Calculations on a substitutional Ag dopant (Ag_Mo) in Mo [Im3̄m] with RPBE on r2SCAN geometries (remark: not checked against measurements) yield an impurity formation energy of Ag with μ_Ag = E_bulk(Ag) of 1.97 eV.
Calculations on the reaction Si2Cl6* → 2 SiCl3* on Si-terminated TaSi2(10-12) with optB88-vdW//rev-vdW-DF2 (remark: the same calculation in rev-vdW-DF2 missed its lab check; a lower path, on which other bonds change too, may exist; DFT didn't follow the whole path) yield an activation energy from the adsorbed reactant of 0.66 eV and an apparent activation energy relative to the gas-phase reactant of -0.01 eV.